Calculated properties

[r²SCAN] RbNaO (P4/nmm): wavenumber of the most intense infrared band = 253 1/cm, integrated intensity of the strongest infrared absorption band = 518 km/mol, ΣI_IR = 912 km/mol, frequency of the highest polar LO mode = 402 1/cm
[r²SCAN+rVV10 and r²SCAN] InAlAs₂ (R3m): wavenumber of the most intense infrared band = 328 1/cm, integrated intensity of the strongest infrared absorption band = 517 km/mol, ΣI_IR = 1119 km/mol, frequency of the highest polar LO mode = 378 1/cm
[r²SCAN] Pb3Zr2TiO9 (Cm): wavenumber of the most intense infrared band = 215 1/cm, integrated intensity of the strongest infrared absorption band = 2651 km/mol, ΣI_IR = 21773 km/mol, frequency of the highest polar LO mode = 777 1/cm
[r²SCAN] SrTiV₂O₈ (C2/m): wavenumber of the most intense infrared band = 687 1/cm, integrated intensity of the strongest infrared absorption band = 3608 km/mol, ΣI_IR = 18409 km/mol, frequency of the highest polar LO mode = 996 1/cm
[r²SCAN+rVV10 and r²SCAN] Rb3Sb2Br9 (P-3m1): wavenumber of the most intense infrared band = 135 1/cm, integrated intensity of the strongest infrared absorption band = 874 km/mol, ΣI_IR = 2484 km/mol, frequency of the highest polar LO mode = 212 1/cm
[r²SCAN] LiLa(CN₂)₂ (P2₁/m): wavenumber of the most intense infrared band = 2054 1/cm, integrated intensity of the strongest infrared absorption band = 5008 km/mol, ΣI_IR = 9068 km/mol, frequency of the highest polar LO mode = 2201 1/cm
[r²SCAN+rVV10 and r²SCAN] tungsten(IV) selenide (P-6m2): wavenumber of the most intense infrared band = 248 1/cm, integrated intensity of the strongest infrared absorption band = 25.1 km/mol, ΣI_IR = 26.6 km/mol, frequency of the highest polar LO mode = 309 1/cm
[r²SCAN+rVV10 and r²SCAN] strontium phosphinate (C2/c): wavenumber of the most intense infrared band = 1148 1/cm, integrated intensity of the strongest infrared absorption band = 760 km/mol, ΣI_IR = 4535 km/mol, frequency of the highest polar LO mode = 2447 1/cm
[r²SCAN+U and HSE06] MgMoF6 (R-3): wavenumber of the most intense infrared band = 541 1/cm, integrated intensity of the strongest infrared absorption band = 1207 km/mol, ΣI_IR = 2805 km/mol, frequency of the highest polar LO mode = 692 1/cm
[r²SCAN] scheelite dysprosium orthovanadate: wavenumber of the most intense infrared band = 750 1/cm, integrated intensity of the strongest infrared absorption band = 3384 km/mol, ΣI_IR = 6192 km/mol, frequency of the highest polar LO mode = 920 1/cm
[r²SCAN+rVV10 and r²SCAN] antifluorite Na2Se (Fm-3m): wavenumber of the most intense infrared band = 168 1/cm, integrated intensity of the strongest infrared absorption band = 362 km/mol, ΣI_IR = 362 km/mol, frequency of the highest polar LO mode = 225 1/cm
[r²SCAN+rVV10 and r²SCAN] Hg2As3Br (C2/c): wavenumber of the most intense infrared band = 71 1/cm, integrated intensity of the strongest infrared absorption band = 93.3 km/mol, ΣI_IR = 393 km/mol, frequency of the highest polar LO mode = 255 1/cm
[r²SCAN] Cu₂ZnSnSeS₃ (P1): wavenumber of the most intense infrared band = 333 1/cm, integrated intensity of the strongest infrared absorption band = 229 km/mol, ΣI_IR = 1646 km/mol, frequency of the highest polar LO mode = 347 1/cm
[r²SCAN] zinc nitride fluoride (Pna2₁): wavenumber of the most intense infrared band = 772 1/cm, integrated intensity of the strongest infrared absorption band = 241 km/mol, ΣI_IR = 1252 km/mol, frequency of the highest polar LO mode = 809 1/cm
[r²SCAN+U and HSE06] Ba₄NiSbO₈ (Cmmm): wavenumber of the most intense infrared band = 311 1/cm, integrated intensity of the strongest infrared absorption band = 1962 km/mol, ΣI_IR = 10037 km/mol, frequency of the highest polar LO mode = 640 1/cm
[r²SCAN+rVV10 and r²SCAN] Mg₄Se₃S (Pmn2₁): wavenumber of the most intense infrared band = 266 1/cm, integrated intensity of the strongest infrared absorption band = 540 km/mol, ΣI_IR = 2510 km/mol, frequency of the highest polar LO mode = 383 1/cm
[r²SCAN+U and HSE06] LaFeTeO₆ (P-31c): wavenumber of the most intense infrared band = 472 1/cm, integrated intensity of the strongest infrared absorption band = 1657 km/mol, ΣI_IR = 7430 km/mol, frequency of the highest polar LO mode = 723 1/cm
[r²SCAN] BaGe₇P₁₂ (R-3): wavenumber of the most intense infrared band = 350 1/cm, integrated intensity of the strongest infrared absorption band = 694 km/mol, ΣI_IR = 3227 km/mol, frequency of the highest polar LO mode = 438 1/cm
[r²SCAN] trisodium trithioarsenite (P2₁3): wavenumber of the most intense infrared band = 343 1/cm, integrated intensity of the strongest infrared absorption band = 407 km/mol, ΣI_IR = 1618 km/mol, frequency of the highest polar LO mode = 377 1/cm
[r²SCAN] cristobalite-type boron arsenate (I-4): wavenumber of the most intense infrared band = 921 1/cm, integrated intensity of the strongest infrared absorption band = 2577 km/mol, ΣI_IR = 5117 km/mol, frequency of the highest polar LO mode = 1112 1/cm
[r²SCAN+U and HSE06] Mg₁₄ZnCoO₁₆ (Pmmm): wavenumber of the most intense infrared band = 389 1/cm, integrated intensity of the strongest infrared absorption band = 5638 km/mol, ΣI_IR = 19211 km/mol, frequency of the highest polar LO mode = 708 1/cm
[r²SCAN] wurtzite zinc monoxide (P6₃mc): wavenumber of the most intense infrared band = 398 1/cm, integrated intensity of the strongest infrared absorption band = 663 km/mol, ΣI_IR = 1010 km/mol, frequency of the highest polar LO mode = 567 1/cm [measured: zone-centre LO phonon = 591 cm⁻¹ (wurtzite, E1, Raman)]
[r²SCAN] CaB2O2(OH)4 (C2/c): wavenumber of the most intense infrared band = 965 1/cm, integrated intensity of the strongest infrared absorption band = 1612 km/mol, ΣI_IR = 9822 km/mol, frequency of the highest polar LO mode = 3708 1/cm
[r²SCAN+rVV10 and r²SCAN] ErSeI (Pmmn): wavenumber of the most intense infrared band = 165 1/cm, integrated intensity of the strongest infrared absorption band = 268 km/mol, ΣI_IR = 536 km/mol, frequency of the highest polar LO mode = 228 1/cm